Calculated properties

K2Np3O8(TeO3)2 [P-1] was studied in r2SCAN, where its magnetic moment per atom equals 0.00 μB per atom. InScLa [P4/nmm] was studied in r2SCAN, where its magnetic moment per atom equals 0.00 μB per atom. Within r2SCAN, AlFe$_{2}$La [Pmma] is found to have a magnetic moment per atom of 0.00 μB per atom. CoNbTe2 [P21/c] was studied in r2SCAN+rVV10, where its magnetic moment per atom equals 0.00 μB per atom. Within r2SCAN+U, WMnRa$_{2}$O$_{6}$ [Fm-3m] is found to have a magnetic moment per atom of 0.00 μB per atom. GaRhCoNb [F-43m] was studied in r2SCAN, where its magnetic moment per atom equals 0.50 μB per atom. Within r2SCAN, PtCr$_{3}$V$_{4}$ [P4/mmm] is found to have a magnetic moment per atom of 0.02 μB per atom. GaNi$_{3}$Ti$_{4}$ [R-3m] was studied in r2SCAN, where its magnetic moment per atom equals 0.00 μB per atom. Within r2SCAN+U, Ruddlesden-Popper MnCa$_{2}$O$_{4}$ [I4$_{1}$/acd] is found to have a magnetic moment per atom of 0.00 μB per atom. TlSr$_{6}$Li [I4/mmm] was studied in r2SCAN, where its magnetic moment per atom equals 0.00 μB per atom. CsBaPuO4 [I4mm] was studied in r2SCAN, where its magnetic moment per atom equals 0.00 μB per atom. CsVS$_{2}$O$_{8}$ [R-3] was studied in r2SCAN+U, where its magnetic moment per atom equals 0.17 μB per atom.